Calculated properties

Q: What does HSEsol give for Pt5Rh in C2/m, no. 12?
A: The calculated band gap is 0.00 eV.

Q: What does HSE06 give for CaCd2Cs2S4 in C2/m, no. 12?
A: The calculated band gap is 3.00 eV.

Q: What does PET-OMAD-S (machine-learned potential) give for C3GeSi3Sn in Pm, no. 6?
A: The lowest zone-centre optic mode frequency (negative when imaginary) is 98.12 cm-1.

Q: What does r2SCAN give for CdHg2S3TeZn in Cm, no. 8?
A: The average distance between Te and its 4 nearest neighbours is 2.727 Å and the average distance between S and its 4 nearest neighbours is 2.538 Å.

Task: estimate the SevenNet-0+D3(BJ) (machine-learned potential) result for AgF6KSn in P312, no. 149.
Answer: bulk modulus B0 24 GPa

Task: estimate the r2SCAN result for TiNbAl in P63/mmc.
Answer: unit-cell edge length a 4.609 Å, unit-cell edge length c 5.447 Å, mass density 5.561 g/cm^3, average nearest-neighbor distance 2.682 Å, shortest Al–X distance (X in the first shell) 2.661 Å and distance from aluminum to the furthest atom in its first coordination sphere 2.989 Å

Q: What does DSH give for Y4Se3SCl4 in Fmm2 (+0.75% shear strain between [100] and [001])?
A: The calculated minimum vertical band gap is 4.269 eV.

Task: estimate the OFR2 result for AgCl4MgRb in I4mm, no. 107.
Answer: hole effective mass mh* harmonically averaged over directions 2.558 m_0

Task: estimate the r2SCAN result for AlGa3N4 in P-43m, no. 215 (+1.6% strain along the [001] axis, no transverse cell relaxation).
Answer: average nearest-neighbor distance 1.925 Å, shortest N–X distance (X in the first shell) 1.902 Å and distance from nitrogen to the furthest atom in its first coordination sphere 1.962 Å

Q: What does LDA give for TaF4 in I4/mmm (-2% biaxial strain in the (001) plane)?
A: The V/N is 11.5 Å³ per atom.

Task: estimate the AM05 result for HgMg2Te5Zn2 in R3m, no. 160.
Answer: V/N 31.4 Å³ per atom

Task: estimate the PBEsol result for titanium digermanide in I4/mmm, no. 139 (in the MoGe2 lattice).
Answer: density of states N(E) averaged over approximately EF ± 0.2 eV 0.866 states/eV per atom and average band velocity magnitude at EF 4.323 10⁵ m/s

Q: What does PBEsol give for GaGdIr3Y in R3m, no. 160 (under 8 GPa pressure)?
A: The relative change in volume ΔV/V0 is -4.030 %.

Task: estimate the r2SCAN+D4 result for cristobalite-type NOP in I212121, no. 24 (uniaxial strain ε = -0.8% along [100]).
Answer: lowest zone-centre optic mode frequency (negative when imaginary) 237.7 cm-1, ε∞ (isotropic average) 3.081 and n_avg (long-wavelength limit, mean over directions) 1.755

Task: estimate the HSE06 result for AlSeTe in P1, no. 1 (in the ScTeSe lattice).
Answer: calculated band gap 0.91 eV

Task: estimate the PET-OMat-S (machine-learned potential) result for MgZr3 in Pmmm, no. 47 (in the Zr3Zn lattice) (remark: without LO-TO splitting).
Answer: highest phonon wavenumber at q = 0 (without LO–TO splitting) 284 cm-1